Calculated properties

At the r²SCAN+rVV10 on rescaled r²SCAN geometries level, Ar trapped at a vacancy of Ru in RuSi (Pm-3m) (remark: not checked against measurements; the small cell strains the interstitial, raising its energy) shows a common logarithm of the vacancy content per matrix atom that puts half of the Ar in Ar–vacancy complexes at 100 °C of -64.4, a common logarithm of the vacancy content per matrix atom that puts half of the Ar in Ar–vacancy complexes at 400 °C of -35.3 and a common logarithm of the vacancy content per matrix atom that puts half of the Ar in Ar–vacancy complexes at 800 °C of -21.9.